Simulation summary

Q: What does HSE give for the (001) face of ordered Mg₀.₂₅Zn₀.₇₅O in C2/m (slab thickness = 11.1 Å)?
A: The ionization potential (IP) is 6.79 eV.

Q: What does GGA-PBEsol give for the (101) face of At₄Au₂Zn in I-42m (slab thickness = 17.1 Å)?
A: The ionization potential (IP) is 5.02 eV.

Task: estimate the HSE result for the (10-10) face of Cl₆Cs₂Pb in P-3m1 (slab thickness = 12.6 Å).
Answer: ionization potential (IP) 7.36 eV

Task: estimate the r²SCAN result for the (10-10) surface of LiTl2TiCl6 in P-3m1 (11.9 Å film).
Answer: ionization potential (IP) 4.71 eV

Q: What does HSE give for a (110) film of BeGeN2 (about 7 Å thick (on the ordered crystal's own axes), with Ca for the outermost Be)?
A: The ionization potential (IP) is 3.30 eV.

Task: estimate the TASK result for the (100) face of BaBi₂Mg in P4/nmm (slab thickness = 9.3 Å).
Answer: ionization potential (IP) 3.25 eV

Q: What does GGA-PBEsol give for the (100) surface of Al2PAs in Pca21 (10.2 Å film)?
A: The ionization potential (IP) is 5.56 eV.

Task: estimate the DFT-LDA result for the (110) surface of B2CS in I-42d (7.3 Å film).
Answer: ionization potential (IP) 5.27 eV

Task: estimate the HSE12 result for a substitutional arsenic impurity at the tellurium site (As_Te) (site 3 of 5) in a sheet of Ga₄In₂SeTe₅ (sublattice concentration 1/15) (remark: doubtful).
Answer: ionization potential (IP) 5.51 eV

Task: estimate the N12 result for the (001) face of LiLuS₂ in I4₁/amd (slab thickness = 8.1 Å).
Answer: ionization potential (IP) 4.79 eV

Q: What does BEEF-vdW give for the (100) face of wurtzite-derived BeN₂Si (slab thickness = 10.0 Å)?
A: The ionization potential (IP) is 5.99 eV.

Task: estimate the r2SCAN+D3(BJ) result for a two-dimensional (2D) nanosheet of Hf₂S₄Se₂Ti in C2/m (2-layer).
Answer: ionization potential (IP) 6.07 eV